First-principles data

Within HSE06 hybrid DFT, Ti2FeCu (P4/mmm) is found to have a calculated band gap of 0.00 eV.